Simulation summary

With PBE+U, we obtain for Ti3FeRbO8 (Cm) a lattice constant a of 14.45 Å, a lattice constant b of 3.022 Å, a lattice constant c of 10.24 Å and a β of the conventional cell of 134.5 °.